| Formula | Space group | Case | Functional | Remark | Result |
|---|---|---|---|---|---|
| reaction Sc(Me-amd)3(g) + SiH2Cl2(g) → ScSi(s) + 3 CH3NC(CH3)NCH2(g) + 3/2 H2(g) + 2 HCl(g) | - | Me-amd: N,N'-dimethylacetamidinate | optB88-vdW//rev-vdW-DF2 | this method missed its lab check, putting depositions too far uphill | reaction energy (electronic) 8.43 eV; free energy change of the reaction at 200 °C, 1 bar of each gas 4.86 eV; free energy change of the reaction at 300 °C, 1 bar of each gas 4.23 eV; free energy change of the reaction at 400 °C, 1 bar of each gas 3.59 eV |
| elementary step CH2CHC* + * → CHCHC* + H* on Ir(100) | - | - | rev-vdW-DF2 | this method missed its lab check | Ea from the adsorbed reactant 0.53 eV |
| bimolecular oxidative-addition reaction between IrH(CO)3(g) and CH3OH(g) producing IrH2(CH3O)(CO)3(g) | - | - | ωB97M-V//ωB97X-D3(BJ) | this method missed its lab check on transition metals' reaction enthalpies | ΔrH(298 K) -0.6 kJ mol⁻¹; reaction free energy ΔG at 100 °C and 1 bar 64.7 kJ mol⁻¹; reaction free energy ΔG at 200 °C and 1 bar 82.7 kJ mol⁻¹; reaction free energy ΔG at 300 °C and 1 bar 100.5 kJ mol⁻¹; reaction free energy ΔG at 400 °C and 1 bar 118.3 kJ mol⁻¹ |
| exchange reaction SiHF3(g) + AlH3(g) → SiH2F2(g) + AlH2F(g) | - | - | ωB97X-D3(BJ) | - | ΔS of reaction at 1 bar and 298 K 18.1 J/(mol K); change in zero-point energy on reaction 5.0 kJ mol⁻¹ |
| hydroxylated α-cristobalite SiO2(101) with 4.9 single silanols per nm² | - | reaction O-Ni(EtCp)* + H2O → O-Ni(OH)* + EtCpH (co-reactant's ligand exchange; following O-H* + Ni(EtCp)2 → O-Ni(EtCp)* + EtCpH; the grafted Ni is bonded to one O and one OH of the surface), cell cross-section 1.63 nm² parallel to the surface | transition-state theory on r²SCAN+rVV10 | this method missed its lab check on barriers; a lower path may exist; the products lie above the transition state | base-10 logarithm of the per-site rate (s⁻¹, per free site) of barrier crossing from the gas at 1 Torr and 100 °C -1.8; base-10 logarithm of the per-site rate (s⁻¹, per free site) of barrier crossing from the gas at 1 Torr and 200 °C -1.0; base-10 logarithm of the per-site rate (s⁻¹, per free site) of barrier crossing from the gas at 1 Torr and 300 °C -0.5; base-10 logarithm of the per-site rate (s⁻¹, per free site) of barrier crossing from the gas at 1 Torr and 400 °C -0.1; log₁₀ of the first-order rate constant for reaction from the adsorbed state, in s⁻¹, at 100 °C -1.1; log₁₀ of the first-order rate constant for reaction from the adsorbed state, in s⁻¹, at 200 °C 1.8 |
| gaseous Ta(CH3)(CO)4 | - | - | ωB97X-D3(BJ) | - | total dipole moment 1.97 D |
| aqueous conversion of [Ni(NH3)2(H2O)4]³⁺ (octahedral, doublet) to [Ni(NH3)2(H2O)4]³⁺ (octahedral, quartet) | - | - | ωB97M-V/SMD//B3LYP-D4 with no outer waters | not checked against measurements | standard Gibbs energy difference (products − reactants) at 25 °C 83.7 kJ mol⁻¹ |
| TiSi | Pnma | cleavage on the (010) plane, FeB-type structure, axes b < c < a, cut between atomic planes 1.82 Å apart, with Ti and Si outermost on both sides | DFT-r2SCAN | - | rigid-body separation energy E_sep at a crack opening of 0.15 Å 0.137 J m⁻²; rigid-body separation energy E_sep at a crack opening of 0.3 Å 0.480 J m⁻²; rigid-body separation energy E_sep at a crack opening of 0.45 Å 0.937 J m⁻²; rigid-body separation energy E_sep at a crack opening of 0.6 Å 1.439 J m⁻²; rigid-body separation energy E_sep at a crack opening of 0.8 Å 2.091 J m⁻²; rigid-body separation energy E_sep at a crack opening of 1.05 Å 2.767 J m⁻² |
| SiH3SiHSiH3 adsorbed on Si-terminated Mo3Si(110) precovered with 7.4 Br per nm² | - | 1.35 nm² cell | r²SCAN+rVV10//rev-vdW-DF2 | the same calculation in rev-vdW-DF2 missed its lab check on clean surfaces; the layer rearranges into a higher form than its reference, and a lower one may exist | formation energy with SiH4(g) and H2(g) as reference states 0.60 eV |
| Ir in place of one Si atom 5.4 Å below the Si-terminated C49-TiSi2(021) surface | - | axes a < c < b | r²SCAN+rVV10 on rescaled rev-vdW-DF2 geometries | the same calculation in rev-vdW-DF2 missed its lab check on pure metals; the real surface would probably be partly covered by its own adatoms | energy to replace one silicon atom with iridium using the elemental solids as reservoirs 0.89 eV |
| Sn(NMe2)4 adsorbed on Si(100)-(2×1), with one F on each dimer atom | - | coverage 0.85 per nm², reacted: split into SnC6H18N3F (with F from the surface, unbound) and C2H6N (on Si), 1 Sn-N bond opened | rev-vdW-DF2//r²SCAN+rVV10 | not checked against measurements; other products may be lower | ΔE_ads, reactive, from the gas phase (exothermic < 0) -1.28 eV |
| cubic Y2O3 | - | V_Y, Y site in a shell of 6 O, mean radius 2.28 Å, charge states -2 and -3 with net moments of 1 μB and 0 μB respectively | DD-r²SCAN | one charge is never the lowest (negative U); such barriers missed their lab check, and real ones can be far lower | electron capture barrier Eb (classical, CCD, initial charge state q = -2) 1.69 eV; ΔEb for e⁻ capture (Marcus), initial charge state -2 1.69 eV |